First-principles data

With HSEsol, we obtain for Ag2PS3 (Imm2) (on the lattice of Ag2AsS3) (remark: doubtful: it relaxed to a cell whose proportions differ from the given one's by over 8%) a N(E) within ~0.2 eV of E$_{F}$ of 0.077 states/eV per atom.
With GGA-PBEsol, we obtain for W$_{5}$Ti$_{4}$ (P$\bar{3}$m1, No. 164) a N(E) within ~0.2 eV of E$_{F}$ of 1.326 states/eV per atom.
Calculations on Zr$_{3}$S$_{4}$Te$_{2}$ (P$\bar{3}$m1, No. 164) (P = 6 GPa) with HSE yield a N(E) within ~0.2 eV of E$_{F}$ of 0.181 states/eV per atom.
With OFR2, we obtain for In$_{2}$Cu$_{4}$TiSc (P4/mmm, No. 123) a N(E) within ~0.2 eV of E$_{F}$ of 0.308 states/eV per atom.
Calculations on Hg$_{4}$S$_{3}$Se (I4/mmm, No. 139) (in the Cd$_{4}$S$_{3}$Se lattice) with r²SCAN yield a N(E) within ~0.2 eV of E$_{F}$ of 0.422 states/eV per atom.
With HISS, we obtain for Sn$_{2}$TiHf (P4/mmm, No. 123) a N(E) within ~0.2 eV of E$_{F}$ of 0.315 states/eV per atom and a mean magnitude of the group velocity on the Fermi surface of 5.600 10⁵ m/s.
With r²SCAN, we obtain for GaIr$_{2}$W (P4/mmm, No. 123) a N(E) within ~0.2 eV of E$_{F}$ of 0.319 states/eV per atom, a mean magnitude of the group velocity on the Fermi surface of 7.221 10⁵ m/s, an unscreened plasma energy averaged over polarisation directions of 6.141 eV, an intraband plasma energy for polarisation parallel to the basal plane of 6.006 eV, a c-axis unscreened plasma energy of 6.404 eV and a ρ × λ (directional average) of 11.59 10⁻¹⁶ Ω m².
Calculations on Ti$_{2}$Ta$_{2}$GeSi (P4mm, No. 99) (+1.5% shear deformation between [110] and [001]) with LDA yield a N(E) within ~0.2 eV of E$_{F}$ of 0.548 states/eV per atom, a ΔE vs. the undeformed cell of 0.896 meV per atom and a shear stress of 1.304 GPa.
With HISS, we obtain for Nb2CSb (P63/mmc) (on the lattice of Hf2CSb) a N(E) within ~0.2 eV of E$_{F}$ of 0.508 states/eV per atom.
With HSEsol, we obtain for AlAgBa (P4/nmm, No. 129) (in the BaAgSn lattice) a N(E) within ~0.2 eV of E$_{F}$ of 0.826 states/eV per atom.
Calculations on MoNi3 (P63/mmc) with BEEF-vdW yield a N(E) within ~0.2 eV of E$_{F}$ of 1.159 states/eV per atom.
With GGA-PBEsol, we obtain for La2IrCuC (P4/mmm) a N(E) within ~0.2 eV of E$_{F}$ of 0.475 states/eV per atom, a modulus of rigidity (Hill average) of 43.59 GPa, a Young's modulus E in the Hill approximation of 114.9 GPa, a second-order elastic constant C$_{11}$ of 177.9 GPa, a second-order elastic constant C$_{12}$ of 39.35 GPa and a second-order elastic constant C$_{13}$ of 43.39 GPa.
With PBEsol+SOC, we obtain for DyCa$_{2}$S$_{3}$ (P$\bar{3}$m1, No. 164) a N(E) within ~0.2 eV of E$_{F}$ of 1.125 states/eV per atom, a maximum site-projected spin moment of 4.360 μB and a maximum magnitude of the site-projected orbital moment of 3.117 μB.
Calculations on InAg$_{2}$Ba$_{2}$ (Immm, No. 71) with HSE yield a N(E) within ~0.2 eV of E$_{F}$ of 0.604 states/eV per atom.
Calculations on CuTlO2 (R-3m) with r²SCAN yield a N(E) within ~0.2 eV of E$_{F}$ of 0.497 states/eV per atom and a mean magnitude of the group velocity on the Fermi surface of 1.493 10⁵ m/s.
Calculations on AgCd (P4/nmm, No. 129) with HSEsol (remark: doubtful: the k-mesh, or the interpolation on it, may be too coarse) yield a N(E) within ~0.2 eV of E$_{F}$ of 0.221 states/eV per atom and a mean magnitude of the group velocity on the Fermi surface of 14.07 10⁵ m/s.
Calculations on Y2RhSi (Amm2) with r²SCAN yield a N(E) within ~0.2 eV of E$_{F}$ of 0.677 states/eV per atom and a mean magnitude of the group velocity on the Fermi surface of 3.157 10⁵ m/s.
Calculations on TiW$_{2}$Si$_{2}$C$_{5}$ (R3m, No. 160) with HSE yield a N(E) within ~0.2 eV of E$_{F}$ of 0.264 states/eV per atom.
With r2SCAN+rVV10, we obtain for GaAg$_{2}$SrGe (Imm2, No. 44) a N(E) within ~0.2 eV of E$_{F}$ of 0.356 states/eV per atom.
With optB88-vdW, we obtain for BaPdGe3 (I4mm) (at 2 GPa) a N(E) within ~0.2 eV of E$_{F}$ of 0.399 states/eV per atom.
With LDA, we obtain for Ti3TaSi2 (Cmmm) a N(E) within ~0.2 eV of E$_{F}$ of 0.814 states/eV per atom.
Calculations on InCuHf (P6$_{3}$/mmc, No. 194) with WC yield a N(E) within ~0.2 eV of E$_{F}$ of 0.768 states/eV per atom.
With HSE, we obtain for Ag$_{5}$Sc (F$\bar{4}$3m, No. 216) (remark: doubtful: the k-mesh, or the interpolation on it, may be too coarse) a N(E) within ~0.2 eV of E$_{F}$ of 0.532 states/eV per atom.
Calculations on CoTi$_{3}$ (P6$_{3}$/mmc, No. 194) with GGA-PBEsol yield a N(E) within ~0.2 eV of E$_{F}$ of 1.571 states/eV per atom.